First-principles data

half-Heusler LuAuSn was studied in DFT (PBEsol), where its a equals 6.558 Å, its crystal density equals 11.56 g/cm^3 and its mean nearest-neighbor separation equals 2.840 Å. Measurements on LuAuSn (F-43m) find a = 6.563 Å (MgAgAs type, X-ray powder diffraction).
IrCoSi₂ [No. 4] was studied in DFT (PBE) (remark: doubtful: it includes the strain energy of another functional's geometry), where its E_form equals -0.54 eV per atom.